DFT results

Compound  Space group  Method  Formation energy from the elements [eV per atom]
Na<sub>8</sub>Au<sub>2</sub>Te<sub>5</sub>Br<sub>2</sub>Cl<sub>28</sub>  P-1  r²SCAN+rVV10  -1.2